Compound, Symmetry, System, Functional, Remark, Result
TaNb2Al9, C2/m, "(100) surface, 12.8 Å film", DFT-PBEsol, -, electronic DOS in a window of about ±0.2 eV centered on the Fermi energy 0.630 states/eV per atom
RuRh4, I4/m, "(001) surface, 5.7 Å film", DFT (r2SCAN), -, electronic DOS in a window of about ±0.2 eV centered on the Fermi energy 1.405 states/eV per atom
hexagonal Rh3Pt(0001), "P6_3/mmc, #194", 6.6 Å thick film, rev-vdW-DF2, -, electronic DOS in a window of about ±0.2 eV centered on the Fermi energy 1.892 states/eV per atom
orthorhombic IrGe, "Pnma, #62", -, HISS+SOC, -, electronic DOS in a window of about ±0.2 eV centered on the Fermi energy 0.413 states/eV per atom
cubic MgPtPdAl(110), "F-43m, #216", 4.4 Å thick film, hybrid DFT (HSE06), -, electronic DOS in a window of about ±0.2 eV centered on the Fermi energy 0.386 states/eV per atom
orthorhombic Co4Pd3(100), "Immm, #71", 6.5 Å thick film, DFT (r2SCAN), -, electronic DOS in a window of about ±0.2 eV centered on the Fermi energy 0.685 states/eV per atom; spin polarisation in the vicinity of the Fermi level -54.25 %; maximum local spin moment 2.131 Bohr magnetons
cubic ZrIrCuAl(110), "F-43m, #216", 4.4 Å thick film, DFT (LDA), -, electronic DOS in a window of about ±0.2 eV centered on the Fermi energy 1.068 states/eV per atom
SrZn2GeSi, I4mm, "(100) surface, 6.5 Å film", DFT (r2SCAN), doubtful, electronic DOS in a window of about ±0.2 eV centered on the Fermi energy 0.415 states/eV per atom